Simulation summary

With DFT (LDA), we obtain for a (10-10)-oriented surface of trigonal La3In2Ga intermetallic (P-3m1, no. 164) (t_film = 14.1 Å) a workfunction of 3.30 eV.